According to r2SCAN+rVV10, RbNaMg2Br6 (C2/c) has a formation energy of -1.70 eV per atom.
According to DFT (r2SCAN), tetragonal Au1 Mo2 V3 (No. 123) has a volume of 14.9 Å³ per atom.
According to DFT (r2SCAN), tetragonal Cu2 S4 Zn1 Zr1 (No. 121) has an electrons per atom (filled shells, Cu 3d) of 9.7, a band centre from the valence band top (filled shells, Cu 3d) of -1.60 eV, an electrons per atom (filled shells, Zn 3d) of 10, a band centre from the valence band top (filled shells, Zn 3d) of -7.03 eV, an electrons per atom (filled shells, Zr 4d) of 2.6 and an electrons per atom (filled shells, S 3p) of 4.9.
According to r2SCAN shifted to the HSE06 gap, orthorhombic Cu1 Dy2 Rb1 S3 Se1 (No. 63) has a refractive index at 589 nm (along a) of 2.58, a refractive index at 589 nm (along b) of 2.50 and a refractive index at 589 nm (along c) of 2.69.
At the DFT (r2SCAN) level, monoclinic Cr2 Hf1 S6 Tl3 (No. 12) shows a states at the Fermi level per eV per atom of its element (Tl 6s) of 0.029, a states at the Fermi level per eV per atom of its element (Tl 6p) of 0.50, a states at the Fermi level per eV per atom of its element (Cr 3d) of 0.12, a states at the Fermi level per eV per atom of its element (Hf 5d) of 0.046 and a states at the Fermi level per eV per atom of its element (S 3p) of 0.033.
According to r2SCAN+rVV10, orthorhombic Bi2 Ca1 In5 (No. 55) has a mean Bader basin volume (Ca) of 15.5 Å³, a mean Bader basin volume (In) of 27.3 Å³ and a mean Bader basin volume (Bi) of 34.9 Å³.
According to DFT (r2SCAN), orthorhombic Ag1 S4 Sc1 Zr1 (No. 74) has an elastic constant (C11) of 124 GPa, an elastic constant (C12) of 47.0 GPa, an elastic constant (C13) of 62.3 GPa, an elastic constant (C22) of 107 GPa, an elastic constant (C23) of 65.0 GPa and an elastic constant (C33) of 96.8 GPa.
At the DFT (r2SCAN) level, GdURu2 (P4/mmm) shows an absorption of a small sphere in water (400 to 700 nm) of 10 μm²/μm³ and an absorption of a small sphere in water (700 to 1350 nm) of 4.6 μm²/μm³.
At the DFT (r2SCAN) level, cubic Be1 Pt1 (No. 221) shows a plasma frequency of 6.89 eV, a rms Fermi velocity of 6.77 ×10⁵ m/s and a resistivity times mean free path of 10.2 ×10⁻¹⁶ Ω m².
According to DFT (r2SCAN), VWPt4 (P4/mmm) has a largest spin moment within a sphere of 1.36 μB.
According to DFT (r2SCAN), tetragonal B1 Ni5 Sn1 (No. 123) has an electrons per atom (filled shells, Ni 3d) of 8.9, a band centre from the Fermi level (filled shells, Ni 3d) of -1.82 eV, an electrons per atom (filled shells, Sn 5s) of 1.4, a band centre from the Fermi level (filled shells, Sn 5s) of -8.78 eV, an electrons per atom (filled shells, Sn 5p) of 3.0 and a band centre from the Fermi level (filled shells, Sn 5p) of -4.52 eV.
At the r2SCAN+rVV10 level, monoclinic C12H10Br2N2 (No. 14) shows a bulk over shear modulus of 2.57, a longitudinal sound speed of 3.13 km/s, a transverse sound speed of 1.59 km/s, a mean sound speed of 1.78 km/s, a Debye temperature of 240 K and a minimum lattice thermal conductivity of 0.72 W/(m K).
According to DFT (r2SCAN), tetragonal Fe3 Ni1 Pd12 (No. 123) has a net magnetic moment of 0.96 μB per atom.
According to DFT (r2SCAN), tetragonal B2 In1 Rh5 Sr2 (No. 127) has a plasma frequency of 3.52 eV, a rms Fermi velocity of 4.57 ×10⁵ m/s, a resistivity times mean free path of 19.9 ×10⁻¹⁶ Ω m², a lowest plasma frequency of 3.52 eV, a highest plasma frequency of 3.53 eV and a resistivity times mean free path along best axis of 18.7 ×10⁻¹⁶ Ω m².
At the DFT (r2SCAN) level, tetragonal Co1 Cu1 La2 N1 (No. 123) shows an interband ε2 (0.5 eV) of 31, an interband ε2 (0.75 eV) of 28, an interband ε2 (1 eV) of 27, an interband ε2 (1.25 eV) of 28, an interband ε2 (1.5 eV) of 20 and an interband ε2 (2 eV) of 17.
According to r2SCAN+U shifted to the HSE06 gap, Ba2YFeO6 (Fm-3m) has a direct absorption at 589 nm of 0.060 per μm and an efficiency of an ideal solar cell 0.5 μm thick by direct absorption of 13.9 %.
According to r2SCAN+rVV10, triclinic C7H6BrN5 (No. 2) has a volume of 11.0 Å³ per atom.
According to DFT (r2SCAN), orthorhombic Al2 Au7 Cu2 (No. 71) has an interband ε2 (0.5 eV) of 83, an interband ε2 (0.75 eV) of 55, an interband ε2 (1 eV) of 30, an interband ε2 (1.25 eV) of 28, an interband ε2 (1.5 eV) of 19 and an interband ε2 (2 eV) of 10.
At the DFT (r2SCAN) level, the 193Ir Mössbauer effect in rhombohedral Ga1 Ir1 Sc4 Zn2 (No. 166) shows an isomer shift against Ir metal (Ir) of 1.83 mm/s.
At the DFT (r2SCAN) level, orthorhombic Mg4 Ni1 (No. 72) shows a plasma frequency of 5.07 eV, a rms Fermi velocity of 7.39 ×10⁵ m/s, a resistivity times mean free path of 15.1 ×10⁻¹⁶ Ω m², a lowest plasma frequency of 4.27 eV, a highest plasma frequency of 5.99 eV and a resistivity times mean free path along best axis of 11.4 ×10⁻¹⁶ Ω m².
At the r2SCAN + spin-orbit coupling level, cubic Li1 Pd7 (No. 225) shows a spin magnetisation of 0.24 T.
According to r2SCAN+rVV10, Na2CuPuCl8 (P-1) has an electron density of states mass of 14 m_e, an effective density of conduction states at 300 K of 1.3e+21 per cm³, a distance to the next conduction band of its spin of 0.22 eV, a distance to the conduction bottom of the other spin of 1.09 eV, a hole mass of 6.8 m_e and a hole mass within layers of 5.4 m_e.
At the r2SCAN+U shifted to the HSE06 gap level, orthorhombic Ni4 O12 P3 Rb1 (No. 58) shows a refractive index at 589 nm (along a) of 1.74, a refractive index at 589 nm (along b) of 1.72 and a refractive index at 589 nm (along c) of 1.74.
At the r2SCAN+U level, Rb2Pu2Br7 (Cmmm) shows a formation energy of -1.99 eV per atom.